Computed values

| Compound | Symmetry | Functional | Excess of the least direct gap over the band gap by DD-r2SCANH [eV] |
|---|---|---|---|
| ringwoodite (magnesium orthosilicate) | - | DD-r²SCANH | 0.03 |
| Tl3CdBr2Cl3 | C2/m | DD-r²SCANH with spin-orbit coupling | 0.46 |
| ZnP2O6 (zinc metaphosphate) | C2/c | DD-r²SCANH with spin-orbit coupling | 0.00 |
| Cu2BeSiSe2S2 | Pc | DD-r²SCANH with spin-orbit coupling | 0.08 |
| CdBeSe2 | I-42d | DD-r²SCANH with spin-orbit coupling | 0.00 |
| RbBaZnIO6 | F-43m | DD-r²SCANH with spin-orbit coupling | 0.00 |
| Ga2Al2GeSb2Te | C2 | DD-r²SCANH with spin-orbit coupling | 0.14 |
| Li4HgCdSn2S8 | P1 | DD-r²SCANH with spin-orbit coupling | 0.00 |
| Si12C11 | C222 | DD-r²SCANH | 0.77 |
| pyrite-type magnesium ditelluride | - | DD-r²SCANH with spin-orbit coupling | 0.00 |
| Ba4SiTe2 | I-42d | DD-r²SCANH with spin-orbit coupling | 0.00 |
| YSbCl3 | P-3 | DD-r²SCANH with spin-orbit coupling | 0.00 |
| OsZnSi | Fdd2 | DD-r²SCANH with spin-orbit coupling | 0.16 |
| KLi2P | Pmmn | DD-r²SCANH | 0.00 |
| BaMgO2 | P3121 | DD-r²SCANH with spin-orbit coupling | 0.11 |
| Ga2S3 | Imm2 | DD-r²SCANH with spin-orbit coupling | 0.01 |
| BaBPO5 | P3221 | DD-r²SCANH with spin-orbit coupling | 0.00 |
| RbCuZnS2 | I-4m2 | DD-r²SCANH with spin-orbit coupling | 0.00 |
| Cu3ZnGa2Si5AsP12 | P1 | DD-r²SCANH with spin-orbit coupling | 0.02 |
| LiZr2N3 | R3m | DD-r²SCANH with spin-orbit coupling | 0.59 |
| Zn3Ge5Re4O6N10 | R3m | DD-r²SCANH with spin-orbit coupling | 0.12 |
| Na2Sr3(O2)4 | C2/c | DD-r²SCANH with spin-orbit coupling | 0.00 |
| Mg2TiO4 (magnesium orthotitanate) | Pnma | DD-r²SCANH | 0.11 |
| chalcopyrite silver indium diselenide | - | DD-r²SCANH with spin-orbit coupling | 0.00 |
| SiS2 (silicon disulfide) | P21/c | DD-r²SCANH | 0.22 |
| LiSr2BiSe | P21/m | DD-r²SCANH with spin-orbit coupling | 0.00 |
| Ba2As7Br | P21/m | DD-r²SCANH with spin-orbit coupling | 0.48 |
| Zr8ON10 | R-3m | DD-r²SCANH with spin-orbit coupling | 0.02 |
| Zn2Al3Sb3Te2 | Cmc21 | DD-r²SCANH with spin-orbit coupling | 0.00 |
| KGaAs2O7 | P-1 | DD-r²SCANH with spin-orbit coupling | 0.09 |
| LiScSiO4 | Pnma | DD-r²SCANH | 0.00 |
| ZnBe4Se5 | Cmc21 | DD-r²SCANH with spin-orbit coupling | 0.40 |